fluorinated α-Al2O3(0001), with 15.3 F per nm², ligand transfer F* + HI → I* + HF, which hands I to a top Al atom (originally bonded to 3 O and 3 F), 1.37 nm² cell by r2SCAN+rVV10 (remark: this method missed its lab check on barriers; a lower path may exist) → energy barrier from the adsorbed state 3.66 eV, energy of the transition state relative to the isolated reactants 3.50 eV, reverse barrier height referenced to an intermediate 1.81 eV, max_(i<j) (E_j − E_i) along the reaction path, including desorption 3.66 eV
methylated amorphous SiO2 with 2.8 Si-CH3/nm² and 1.4 OH/nm² (model of SiOCH), reaction Hacac → acac* + H* (by O-H scission, opening one of the surface's Si-O bonds; Hacac = acetylacetone (enol)), surface cell area 1.45 nm² by r2SCAN+rVV10 (remark: this method missed its lab check on barriers; a lower path may exist; one patch of a glass that a learned potential made; the slab may have a lower form) → reaction barrier from the adsorbed state 1.67 eV, apparent barrier (transition state vs. separated reactants) 0.83 eV
hydrogenated amorphous silicon carbon nitride (SiCN:H) with 39 at.% H (model composition Si36N22C28H54), reaction Si-C + H2 → Si-H + H-C of one molecule with one Si-C bond, at the bond giving the lowest saddle point located by r2SCAN+rVV10 (remark: barely checked against measurements; the glass is a bond-switching model; probably about 0.2 eV too low, to judge by coupled cluster on molecules) → barrier height from the molecule's lowest-energy configuration adjacent to the bond 1.86 eV
Si(111) with every top Si atom bearing a single H, etch step (*Si)SiH2F + HCl(g) → *SiH + SiH2ClF(g) (HCl breaking the last Si-Si back bond), 1.15 nm² supercell by r2SCAN+rVV10 (remark: this method missed its lab check on barriers) → energy barrier from the adsorbed state 1.20 eV, energy of the transition state relative to the isolated reactants 0.99 eV, backward barrier from the adsorbed product state 1.99 eV
amorphous Si2N2O substrate exposing 1.7 NH2, 3.4 OH and 3.4 NH sites per square nanometer, reaction O-H* + Ru(tmm)(CO)3 → O-Ru(CO)3(tmm·H)* (Ru(tmm)(CO)3 = tricarbonyl(trimethylenemethane)ruthenium), surface cell area 1.18 nm² by ωB97M-V//r2SCAN+rVV10 (remark: r2SCAN+rVV10 missed its lab check on barriers; its edge-sharing tetrahedra may be unusually reactive; one patch of a glass that a learned potential made; the slab has a lower form) → reaction barrier from the adsorbed state 1.25 eV, apparent barrier (transition state vs. separated reactants) 0.48 eV
AlN(10-10) with adsorbed NH2 (one per top Al) and H (one per top N), reaction N-H* + N-AlMe(OiPr)* → (N)2Al(OiPr)* + CH4 (later ligand exchange; following N-H* + AlMe2(OiPr) → N-AlMe(OiPr)* + CH4; the grafted Al is bonded to one N and one NH2 of the surface), 0.93 nm² supercell by r2SCAN+rVV10 (remark: this method missed its lab check on barriers; may be largely strain) → energy barrier 1.59 eV, backward barrier from the adsorbed products 1.22 eV
Ge(100)-(2×1) slab fully Cl-capped at the dimers, one Cl per dimer atom, etch step (*Ge)2GeCl2 + HCl(g) → (*Ge)GeCl3 + *GeH (HCl breaking the Ge-Ge back bond; once the site has reacted with 1 Cl2), 1.28 nm² supercell by rev-vdW-DF2//r2SCAN+rVV10 (remark: r2SCAN+rVV10 missed its lab check on barriers; a lower path may exist; includes the strain of a crowded layer) → energy barrier from the adsorbed state 0.82 eV, energy of the transition state relative to the isolated reactants 0.68 eV, energy barrier for the back reaction 1.06 eV, overall barrier (largest rise from any state to a later one) 0.82 eV
bare Ru(0001), reaction CF3C2H4SH → C3H4F3S* + H* (by C-H scission), 1.01 nm² cell by optB88-vdW//r2SCAN+rVV10 (remark: r2SCAN+rVV10 missed its lab check on barriers) → reaction barrier from the adsorbed state 0.71 eV, apparent barrier (transition state vs. separated reactants) -0.90 eV
a-Si3N4 with 4.3 NH2/nm² and 4.3 NH/nm², reaction N-H* + GeH4 → N-GeH3* + H2, surface cell area 1.16 nm² by optB88-vdW//r2SCAN+rVV10 (remark: r2SCAN+rVV10 missed its lab check on barriers; its edge-sharing tetrahedra may be unusually reactive; one patch of a glass that a learned potential made; the slab has a lower form) → reaction barrier from the adsorbed state 1.93 eV, apparent barrier (transition state vs. separated reactants) 1.53 eV
bare (111) face of copper, reaction NMe3 → C3H8N* + H* (by C-H scission; NMe3 = trimethylamine), surface cell area 0.88 nm² by optB88-vdW//r2SCAN+rVV10 (remark: r2SCAN+rVV10 missed its lab check on barriers) → reaction barrier from the adsorbed state 1.18 eV, apparent barrier (transition state vs. separated reactants) 0.29 eV
otherwise clean Ge(001)-2×1, reaction H* + H* → H2(g) (recombinative desorption) at the two atoms of one dimer (Ge-H and Si-H), 2.56 nm² cell by HSE06-D3(BJ)//r2SCAN+rVV10 (remark: r2SCAN+rVV10 missed its lab check on barriers; a higher saddle may lie on the way; other bonds change too; the surface rearranged as it relaxed) → energy barrier 2.00 eV, backward barrier from the adsorbed products 0.56 eV
bare W(110), reaction nPrCOOH → C4H7O* + O* + H* (in which further bonds part too; nPrCOOH = butanoic acid), 1.13 nm² cell by optB88-vdW//r2SCAN+rVV10 (remark: r2SCAN+rVV10 missed its lab check on barriers; the adsorbed molecule has a nearly broken bond) → reaction barrier from the adsorbed state 0.66 eV
amorphous HfO2 surface bearing 6.7 OH groups per nm², reaction SiMe2(nBu)(NMe2) → SiMe2(nBu)* + NMe2* (SiMe2(nBu)(NMe2) = butyl(dimethylamino)dimethylsilane), surface cell area 1.19 nm² by ωB97M-V//r2SCAN+rVV10 (remark: r2SCAN+rVV10 missed its lab check on barriers; a lower path may exist; crowded by its periodic images; one patch of a glass that a learned potential made) → reaction barrier from the adsorbed state 1.80 eV
Mo(110) with 3.6×10¹⁴ Br/cm² on its terrace, etch step *MoBr3 + *Br → MoBr4(g) (the Mo is an adatom, and takes Br from the terrace), 1.12 nm² supercell by r2SCAN+rVV10 (remark: not checked against measurements) → E_a from an intermediate 0.32 eV, reverse barrier height referenced to an intermediate 0.41 eV
otherwise H-covered 4H-SiC(000-1) with bilayer steps, reaction CH3* + H* → CH4(g) (recombinative desorption) at an atom of a step's edge and a top atom bonded to it (Si-CH3 and C-H), 2.62 nm² cell by rev-vdW-DF2//r2SCAN+rVV10 (remark: r2SCAN+rVV10 missed its lab check on barriers) → energy barrier 3.28 eV, backward barrier from the adsorbed products 1.04 eV
OH-terminated a-MoO3 (4.1 OH/nm²) as a model for molybdenum native oxide, reaction O-H* + Ru(EtCp)(NC4H4) → O-Ru(EtCp)* + pyrrole (Ru(EtCp)(NC4H4) = (ethylcyclopentadienyl)(pyrrolyl)ruthenium), surface cell area 1.46 nm² by r2SCAN+rVV10 (remark: this method missed its lab check on barriers; from a constrained structure, not a true saddle; one patch of a glass that a learned potential made) → reaction barrier from the adsorbed state 0.59 eV, apparent barrier (transition state vs. separated reactants) -0.84 eV
Cu2O(100) with 5.6 bridging OH per nm² (a model of copper's native oxide), reaction OH* + aniline → NHPh* + H2O, 1.43 nm² cell by r2SCAN+rVV10 (remark: this method missed its lab check on barriers) → reaction barrier from the adsorbed state 0.64 eV, apparent barrier (transition state vs. separated reactants) -0.27 eV
disordered RuO2 layer on Ru(0001), with 3.8 OH per nm² (a model of ruthenium's native oxide), reaction Hacac → C5H7O2* + H* (by C-H scission; Hacac = acetylacetone (enol)), 1.57 nm² cell by RPBE//r2SCAN+rVV10 (remark: r2SCAN+rVV10 missed its lab check on barriers; a structure isn't fully relaxed; its electronic state is in doubt; one patch of a glass that a learned potential made; the path was followed in a higher electronic state) → reaction barrier from the adsorbed state 1.00 eV, apparent barrier (transition state vs. separated reactants) 1.66 eV
clean (110) InP, reaction H2O(g) → OH* + H* (dissociative adsorption; OH goes to the In atom and H to the P atom) at two top atoms that surface each other across a trough (bare In and bare P), cell area 1.47 nm² by HSE06-D3(BJ)//r2SCAN+rVV10 (remark: r2SCAN+rVV10 missed its lab check on barriers) → reaction barrier with respect to the adsorbed initial state 0.98 eV, ΔE‡ relative to separated reactants 0.05 eV, backward energy barrier 0.20 eV
GaN(10-10) with adsorbed NH2 (one per top Ga) and H (one per top N), reaction N-H* + Hf(NMe2)4 → N-Hf(NMe2)3* + HNMe2 (first ligand exchange), 0.99 nm² supercell by RPBE//r2SCAN+rVV10 (remark: r2SCAN+rVV10 missed its lab check on barriers) → energy barrier measured from the adsorbed state 1.09 eV, apparent activation energy (TS relative to the separated reactants) 2.25 eV, backward barrier from the adsorbed products 0.48 eV, ΔE‡_overall, largest rise from any state to a subsequent one, desorption step included 2.25 eV
wurtzite ZnO(0001) with a bridging hydroxyl coverage of 5.6 OH/nm², reaction O-H* + SiH2Cl2 → O-SiH2Cl* + HCl (first ligand exchange), 1.08 nm² supercell by rev-vdW-DF2//r2SCAN+rVV10 (remark: r2SCAN+rVV10 missed its lab check on barriers; a more strongly bound state lies off this path; the polar slab has an unscreened field; the products lie above the transition state; the saddle covers only part of the step) → energy barrier measured from the adsorbed state 0.34 eV
amorphous WO3 with 4.1 OH/nm² (model of the native oxide on W), reaction Ru(C6H6)(chd) → Ru(C6H6)* + chd (Ru(C6H6)(chd) = (benzene)(1,3-cyclohexadiene)ruthenium), surface cell area 1.46 nm² by r2SCAN+rVV10 (remark: this method missed its lab check on barriers; a lower path may exist; from a constrained structure, not a true saddle; its electronic state is in doubt; may be too low, as electrons probably enter the slab's coarsely sampled conduction band; one patch of a glass that a learned potential made) → reaction barrier from the adsorbed state 1.67 eV, apparent barrier (transition state vs. separated reactants) 0.68 eV
clean anatase TiO2(101) surface, reaction SiMe3(NMe2) → SiMe3* + NMe2* (dissociative adsorption), 1.16 nm² supercell by HSE06-D3(BJ)//r2SCAN+rVV10 (remark: r2SCAN+rVV10 missed its lab check on barriers) → energy barrier measured from the adsorbed state 0.75 eV, apparent activation energy (TS relative to the separated reactants) -0.63 eV, activation energy for the back reaction 0.82 eV, overall energy barrier (largest rise from any state to a later one) 0.75 eV
H-covered 4H-SiC(0001) with bilayer steps, reaction Cl(g) + H* → HCl(g) (abstraction by a radical) at a surface C atom at a step's edge, 2.62 nm² cell by RPBE//r2SCAN+rVV10 (remark: r2SCAN+rVV10 missed its lab check on barriers; a barrierless path may exist; a higher saddle may lie on the way; other bonds change too) → activation barrier relative to the start of the reaction pathway 0.63 eV, apparent activation energy (TS relative to the separated reactants) -0.07 eV, E_b,rev from an intermediate state 0.61 eV, ΔE‡_overall, largest rise from any state to a subsequent one, desorption step included 0.76 eV